First-principles data

HSE06 on r2SCAN+rVV10 geometries predicts that a polar o-phase (Pca21) Hf0.5Zr0.5O2 (101) film with 8 layers of metal ions and vacuum on both sides (c as the polar axis, Hf and Zr alternating plane by plane, 37 Å² slab cell with 1 × (F replacing O on its negative face plus F⁻ added on its positive face)) (remark: this method missed its lab check; the k-mesh can miss a band edge) has an ionisation energy from the bulk band edge (polarisation's positive face) of 7.76 eV and an E_vac − E_VBM(bulk) at the negative polar surface of 8.24 eV.

one-shot HSE06 on r2SCAN+rVV10 orbitals and geometries gives a free-standing brookite TiO2(010) slab with 7 cation layers (hkl relative to a 9.2 Å × 5.4 Å × 5.1 Å cell, unpassivated) (remark: not checked against measurements; the k-mesh can miss a band edge) an ionisation potential averaged over the two faces of 8.25 eV.

one-shot HSE06 on r2SCAN+rVV10 orbitals and geometries predicts that a substrate-free ZrO2 film 8 cation layers thick, cut parallel to the (110) plane of the monoclinic P21/c crystal (uncovered surfaces) (remark: not checked against measurements; the k-mesh can miss a band edge) has an ionisation potential averaged over the two faces of 6.79 eV, a depth of the conduction band minimum below the vacuum level, averaged over both faces of 1.46 eV and a theoretical band gap E_g (counting any surface states) of 5.33 eV.

r2SCAN+rVV10 predicts that a substrate-free HfO2 film 7 cation layers thick, cut parallel to the (011) plane of the non-polar Pbcn crystal (hkl relative to a 4.9 Å × 5.7 Å × 5.2 Å cell, unpassivated) (remark: the same calculation in HSE06 missed its lab check; the k-mesh can miss a band edge) has an average bulk-referenced IP of the two surfaces of 7.97 eV.